First-principles data

Calculations on the reaction MoCp(CO)2* → MoCp(CO)* + CO* on Mo(321) with rev-vdW-DF2 (remark: the saddle has no imaginary mode on a rigid slab) yield a Mo-C bond length in the transition state (breaking bond) of 2.88 Å, a q_ads(TS), net Bader charge of -2.36 e and a ZPE correction to the forward barrier of 0.01 eV.